According to GGA-PBEsol, Mn2Ga3 in #164 (under biaxial strain of -1.2% in the (0001) plane) has a lattice constant a of 4.043 Å, a lattice constant c of 4.947 Å, a density of 7.566 g/cm³, a mean distance to the nearest neighbour of 2.421 Å, a shortest distance from Ga to its first shell of neighbours of 2.403 Å and a longest distance from Ga to its first shell of neighbours of 2.995 Å.

According to GGA-PBEsol, RuCu3Al3 in R3m (+2% uniaxial strain along [11-20], other dimensions held) has a density of states within about 0.2 eV of the Fermi level of 0.544 states/eV per atom, an energy relative to the unstrained cell of 3.047 meV/atom and a uniaxial stress, positive in tension of 3.608 GPa.

According to r²SCAN+D3(BJ), carbon disulfide in #167 (at p = 1 GPa) has an onset of strong absorption (10 per μm) of 3.217 eV, a reflectance at 589 nm of 18.90 %, a refractive index at 589 nm of 2.538, an extinction coefficient at 589 nm of 0.000, a refractive index at 193 nm of 1.290 and an extinction coefficient at 193 nm of 0.082.

According to GGA-PBEsol, Cd2Zr3O8 in C2/m (+1% biaxial strain in the (010) plane) has a calculated band gap of 3.11 eV.

Experimentally, AgAlTe2 (I-42d) has a band gap of 2.27 eV (chalcopyrite, 300 K). At the r²SCAN level, chalcopyrite silver aluminum telluride shows a calculated band gap of 1.69 eV.

At the PET-OMat-S (machine-learned potential) level, ZrMoSi in #62 (under biaxial strain of +1.5% in the (001) plane) shows a volume of 17.3 Å³/atom.

At the AM05 level, K4InBrCl4 in Cm (+2.4% biaxial strain in the (001) plane) shows a calculated band gap of 3.31 eV.

At the GGA-PBEsol level, BaMg3O4 in Cmmm shows a mean electron mass of 0.28 m_e.

In the lab, KHgCl3 (phase not stated) shows a formation enthalpy of -671.1 kJ/mol. According to SCAN, KHgCl3 in #221 (remark: doubtful: it includes the strain energy of another functional's geometry) has an energy of formation of -1.33 eV/atom.

At the r²SCAN level, Ag4SiGeS6 in #1 (ε_[100] = -1%, uniaxial) shows an energy relative to the unstrained cell of 0.356 meV/atom and a uniaxial stress, positive in tension of -0.486 GPa.

According to LDA, Cr2Ru in #227 (at p = 4.5 GPa) has a density of states within about 0.2 eV of the Fermi level of 0.716 states/eV per atom.

At the HSE level, SrAuSi2 in #63 (in the SrPdSi2 lattice) shows a calculated band gap of 0.00 eV.

According to MACE-MPA-0+D3(BJ) (machine-learned potential), RbInAsH in #186 has a bulk modulus of 30 GPa.

In experiments on unstrained KAlSiO4 (kaliophilite), the refractive index is 1.532 (at 589 nm). According to r²SCAN, KAlSiO4 in #82 (under biaxial strain of -1% in the (001) plane) has an onset of strong absorption (10 per μm) of 7.374 eV, a reflectance at 589 nm of 4.299 %, a refractive index at 589 nm of 1.523, an extinction coefficient at 589 nm of 0.000, a refractive index at 193 nm of 1.708 and an extinction coefficient at 193 nm of 0.004.

At the PET-MAD-S 1.6 (machine-learned potential) level, BeAg2SnSe4 in #121 (remark: without LO-TO splitting) shows a top optical phonon of 502 cm-1.

At the MS-PBEl level, NbCr3Al2C2 in P3m1 shows a volume of 11.9 Å³/atom.